Computed values

Crystal  System  Method  Shortest N-Ru bond length between adsorbate and surface [Å]
NMe3 adsorbed on bare Ru(0001)  coverage 0.99 per nm², intact  rev-vdW-DF2  2.31